| compound | symmetry | case | functional | remark | result |
|---|---|---|---|---|---|
| Ga6 La2 Pt1 Rh1 | Amm2 | - | optPBE-vdW | - | density of states within about 0.4 eV of the Fermi level 0.523 states/eV per atom |
| Co1 Mg1 Pt2 | C2/m | - | SOGGA | - | density of states within about 0.4 eV of the Fermi level 0.894 states/eV per atom; spin polarisation near the Fermi level -51.00 %; largest spin moment on one atom 1.778 μB |
| Sc1 Zn2 | Imma | on the lattice of TmZn2 | GGA-PBEsol | - | density of states within about 0.4 eV of the Fermi level 0.752 states/eV per atom; highest zone-centre vibration of the computed cell 196.1 cm⁻¹ |
| Bi1 Sb1 Sc3 Te1 | C2/c | - | r²SCAN | - | density of states within about 0.4 eV of the Fermi level 0.465 states/eV per atom; highest zone-centre vibration of the computed cell 218.6 cm⁻¹; energy of mixing from Sc3Sb2Te and Sc3Bi2Te in the Immm structure 0.089 meV/atom |
| TaW3Se7Te | P3m1 | - | rVV10 | - | density of states within about 0.4 eV of the Fermi level 0.272 states/eV per atom; shear modulus (Hill average) 30.74 GPa; Young's modulus (Hill average) 76.47 GPa; elastic constant C11 160.2 GPa; elastic constant C12 39.64 GPa; elastic constant C13 13.43 GPa |
| B2 Hf1 Zr2 | C2/m | - | r²SCAN | - | density of states within about 0.4 eV of the Fermi level 0.559 states/eV per atom; highest zone-centre vibration of the computed cell 568.2 cm⁻¹ |
| Sc2 Sn1 Te1 | C2/m | - | HSE | - | density of states within about 0.4 eV of the Fermi level 0.171 states/eV per atom; highest zone-centre vibration of the computed cell 224.1 cm⁻¹ |
| Au2 Ba1 Mg1 Sn1 | F222 | - | PBEsol+D3(BJ) | - | density of states within about 0.4 eV of the Fermi level 0.499 states/eV per atom |
| Pt2CuAl | P4/mmm | - | vdW-DF-cx | - | density of states within about 0.4 eV of the Fermi level 0.213 states/eV per atom |
| Ge2 Ni1 Si1 Sr1 | Fmm2 | - | LDA (VWN) | - | density of states within about 0.4 eV of the Fermi level 0.351 states/eV per atom |
| Mo4 Ta1 W1 | Amm2 | - | GGA-PBEsol | - | density of states within about 0.4 eV of the Fermi level 0.510 states/eV per atom; shear modulus (Hill average) 127.2 GPa; Young's modulus (Hill average) 330.8 GPa; highest zone-centre vibration of the computed cell 255.0 cm⁻¹; energy of mixing from Ta5W and Mo5W in the Cmmm structure -83.83 meV/atom; Poisson's ratio (Hill average) 0.300 |
| Ca5NbO6 | C2/m | +2.4% uniaxial strain along [100], other dimensions held | r²SCAN | - | density of states within about 0.4 eV of the Fermi level 0.517 states/eV per atom; energy relative to the unstrained cell 5.390 meV/atom; uniaxial stress, positive in tension 5.319 GPa |
| Bi3 K4 Pb2 Sb1 | Cm | - | optB86b-vdW | - | density of states within about 0.4 eV of the Fermi level 0.559 states/eV per atom |
| ordered Sr₅Mg₀.₅Cd₀.₅ | I4/mmm | on the lattice of Ca10MgCd | GGA-PBEsol | - | density of states within about 0.4 eV of the Fermi level 1.154 states/eV per atom |
| cobalt monosilicide | Pnma | - | GGA-PBEsol | - | density of states within about 0.4 eV of the Fermi level 0.546 states/eV per atom |
| Au1 Fe1 Pd4 | Pmmm | - | GGA-PBEsol | - | density of states within about 0.4 eV of the Fermi level 0.942 states/eV per atom; spin polarisation near the Fermi level -23.77 %; largest spin moment on one atom 3.236 μB |
| As1 Li1 Ni2 P1 | Cmcm | - | GGA-PBEsol | - | density of states within about 0.4 eV of the Fermi level 0.530 states/eV per atom; shear modulus (Hill average) 30.56 GPa; Young's modulus (Hill average) 83.90 GPa; highest zone-centre vibration of the computed cell 396.7 cm⁻¹; energy of mixing from LiNi2P2 and LiNi2As2 in the I4/mmm structure 8.027 meV/atom; Poisson's ratio (Hill average) 0.372 |
| Cr5 Cu1 | P2/m | - | HSE | - | density of states within about 0.4 eV of the Fermi level 0.626 states/eV per atom |
| HfTa2V3N6 | P-6m2 | - | optB86b-vdW | - | density of states within about 0.4 eV of the Fermi level 0.381 states/eV per atom |
| Al9 Nb2 Ti1 | Fmmm | - | HSE | - | density of states within about 0.4 eV of the Fermi level 0.225 states/eV per atom; shear modulus (Hill average) 109.0 GPa; Young's modulus (Hill average) 255.2 GPa; highest zone-centre vibration of the computed cell 385.9 cm⁻¹; energy of mixing from TiAl3 and NbAl3 in the I4/mmm structure 3.288 meV/atom; Poisson's ratio (Hill average) 0.171 |
| Co1 Ni2 Pt1 | F222 | - | GGA-PBEsol | - | density of states within about 0.4 eV of the Fermi level 1.304 states/eV per atom; spin polarisation near the Fermi level -50.66 %; largest spin moment on one atom 1.800 μB |
| Sc6As2PS3 | C2/m | - | LDA | - | density of states within about 0.4 eV of the Fermi level 0.407 states/eV per atom |
| Ge4 Hf1 Ta4 Ti3 | I4mm | - | AM05 | - | density of states within about 0.4 eV of the Fermi level 0.568 states/eV per atom |
| HfZr2Ti3Nb3Ga3 | Cmm2 | - | HSE | - | density of states within about 0.4 eV of the Fermi level 0.829 states/eV per atom; energy of mixing from HfTiNbGa and ZrTiNbGa in the P4mm structure 0.331 meV/atom |
| Mn3 Ru1 Sn8 | P422 | - | GGA-PBEsol | - | density of states within about 0.4 eV of the Fermi level 0.555 states/eV per atom; spin polarisation near the Fermi level -24.37 %; shear modulus (Hill average) 66.85 GPa; Young's modulus (Hill average) 163.4 GPa; highest zone-centre vibration of the computed cell 230.2 cm⁻¹; largest spin moment on one atom 3.057 μB |
| Ba4Pt2ZnCuSb4 | Imm2 | -1% uniaxial strain along [001] | GGA-PBEsol | - | density of states within about 0.4 eV of the Fermi level 0.278 states/eV per atom; energy relative to the unstrained cell 0.772 meV/atom; uniaxial stress, positive in tension -0.926 GPa |
| Cu2 Ni1 P4 Pt1 Sr4 | Imm2 | - | LDA | doubtful | density of states within about 0.4 eV of the Fermi level 0.339 states/eV per atom |
| P4 Ru6 Ti1 | P6̄m2 | - | AM05 | - | density of states within about 0.4 eV of the Fermi level 0.430 states/eV per atom |
| Ag4Al3 | Immm | - | HISS | - | density of states within about 0.4 eV of the Fermi level 0.215 states/eV per atom |
| Nb3 Ru1 Ti1 | R3m | - | rev-vdW-DF2 | - | density of states within about 0.4 eV of the Fermi level 0.922 states/eV per atom; energy of mixing from Ti4Ru and Nb4Ru in the R-3m structure 22.58 meV/atom |
| ordered Hf₀.₅Ti₀.₅Zn | P4/mmm | - | vdW-DF2 | - | density of states within about 0.4 eV of the Fermi level 0.880 states/eV per atom |
| ordered ReSe₁.₅Te₀.₅ | P6̄m2 | - | LDA | - | density of states within about 0.4 eV of the Fermi level 0.874 states/eV per atom |